* Cl segregated to the coincidence interface between Rh(111) and Ti(0001), substituting for Rh 1.1 Å from the interface plane, one solute atom per 1.00 nm², matched at 16:13 surface cells, rotated by 13.9°, Ti strained by 1.6% and 1.6%: r2SCAN (remark: not checked against measurements; an idealized interface, with no sites tried inside the Ti; a lower, rearranged form isn't counted) solute segregation energy, referenced to a substitutional site in bulk Rh (negative values favour segregation) -0.84 eV
* amorphous SiO<sub>2</sub> film surface with an areal OH density of 4.1/nm², tetrakis(dimethylamido)hafnium adsorbed on a full inhibitor layer of butyltrihydroxysilane (bound by Si(nBu)(OH)3 + H* → SiC4H11O2* + H2O; 2.8 per nm²), less one molecule per cell,, 1.45 nm² cell, gas at 10 Pa: transition-state theory on ωB97M-V//r²SCAN+rVV10 (remark: not checked against measurements; a better pose may have been missed; one patch of a glass that a learned potential made; the slab has a lower form; with estimated vibrations) log10(θ) at adsorption-desorption equilibrium for the intact molecule, 250 °C, reactions ignored -7.2
* step in which adsorbed Al(C<sub>2</sub>H<sub>5</sub>)<sub>2</sub> and adsorbed TaCl<sub>5</sub> react to give adsorbed Al(C<sub>2</sub>H<sub>5</sub>)<sub>2</sub>Cl and adsorbed TaCl<sub>4</sub> on Al-terminated Al<sub>3</sub>Ta(110): harmonic transition-state theory on optB88-vdW//rev-vdW-DF2 (remark: the same calculation in rev-vdW-DF2 missed its lab check on barriers; the program warned about an electronic state) log10(k<sub>rev</sub>/s⁻¹) at 300 °C, per site at unit coverages -0.3
* monoclinic P21/c ZrO<sub>2</sub> doped with 6.25% Ge on the cation sites, clamped to the polar phase's (001) plane at +3% biaxial strain, in its own lowest orientation, one quasi-random Zr30Ge2O64 cell: HSE06 on r²SCAN+rVV10 geometries (remark: not checked against measurements) calculated band gap E<sub>g</sub> (counting any defect levels) 5.18 eV
* substitutional N on the O site in amorphous In-Zn-O (In:Zn = 1:3), at an O site originally bonded to Zn at 1.92 Å, Zn at 1.96 Å, Zn at 1.99 Å, Zn at 2.02 Å: HSE06 (remark: a learned potential made the glass; not checked against measurements, and a related check on crystals missed; one site in one model) trap level E<sub>t</sub> − E<sub>v</sub> (+1/−1) 1.89 eV
* bare molybdenum(110), inhibitor layer of hexanethiol (bound by HexSH → C6H13* + S* + ½ H2), 1.54 nm² cell, 0.7 molecules per nm²: r²SCAN+rVV10 (remark: the first product reacted further; this form may be reached only by further steps) fractional surface coverage by the molecules' van der Waals spheres 0.32, maximum pinhole diameter 8.1 Å, mean z<sub>top</sub> of the molecules above the surface 5.0 Å
* CH<sub>3</sub>NC(CH<sub>3</sub>)(O)NCH<sub>3</sub>/Ru(10-15): rev-vdW-DF2 shortest adsorbate-to-substrate N–Ru bond distance 2.08 Å, shortest adsorbate-to-substrate O–Ru bond distance 2.04 Å, d<sub>max</sub>(C-N) within the adsorbate 1.52 Å, intramolecular C–C bond length of the adsorbed species 1.54 Å, intramolecular C–O bond length of the adsorbed species 1.38 Å
* the gas-phase dissociative ionization e⁻ + 4-MeOC6H4NH2 → C6H6NO⁺ (SMILES Nc1ccc([O])cc1) + CH3 + 2 e⁻, parent molecule: 4-methoxyaniline: PBE0-D3(BJ)//ωB97X-D3(BJ) thermochemical threshold at 0 K 9.50 eV